First-principles data

According to r2SCAN, the Ta-Nb-In compound TaNbIn (space group I4mm, No. 107) has a c-axis resistivity–mean free path product of 41.05 10⁻¹⁶ Ω m². At the PET-OMat-S (machine-learned potential) level, the Mo-Ni compound Mo<sub>3</sub>Ni<sub>2</sub> (space group C2/m, No. 12) shows a shear modulus (VRH average) of 88.30 GPa, a Young's modulus E in the Hill approximation of 234.9 GPa, a ν<sub>VRH</sub> of 0.330, a v<sub>L</sub> (polycrystal) of 5.959 km/s, an aggregate shear-wave velocity V<sub>S</sub> of 2.999 km/s and a Debye temperature from elastic constants of 418.4 K. At the HSE06 level, Sc3RuLi2 (space group P4/mmm) shows a computed E<sub>gap</sub> of 0.00 eV. At the r2SCAN level, Ti<sub>2</sub>GaN (titanium gallium nitride) (space group R3m, No. 160) (constrained to the Ti<sub>2</sub>AlN lattice) shows a resistivity ρ at 300 K of 24.4 uOhm cm. According to WC, CsCl-type CaO has a computed E<sub>gap</sub> of 2.71 eV. Experimentally, CaO (Fm-3m) has a band gap of 6.9 eV (direct, optical). According to MS1, AgGaSiSe4 (space group I-4) has a m<sub>h</sub>* (harmonic average over directions) of 0.943 m0. At the MACE-MPA-0 (machine-learned potential) level, double perovskite Ba<sub>2</sub>GdSbO<sub>6</sub> shows a frequency of the lowest Γ-point optical mode (negative values denote imaginary frequencies) of -62.34 cm-1. According to PBEsol, ordered ScIn<sub>0.5</sub>Ga<sub>0.5</sub>O<sub>3</sub> (space group P-3m1, No. 164) has an electron band mass of 0.28 m0.